DFT results

We ran BEEF-vdW on monoclinic ordered CuInTe₁.₅S₀.₅ (#5) and found that its ΔE_mix vs. I4̄2d CuInS₂ and I4̄2d CuInTe₂ is 19.00 meV/atom.
We ran r2SCAN on monoclinic Cu1 In1 S1 Te1 (#9) (remark: doubtful: it includes the strain energy of another functional's geometry) and found that its ΔE_mix vs. I4̄2d CuInS₂ and I4̄2d CuInTe₂ is 26.49 meV/atom.